Calculated properties

NiAu2Zn (I-4m2) by DFT-r2SCAN -> formation energy -0.09 eV atom⁻¹
Sc₂LaSi₆ (No. 191) by DFT-HSE06 (remark: doubtful: it includes the strain energy of another functional's geometry) -> formation energy -0.42 eV atom⁻¹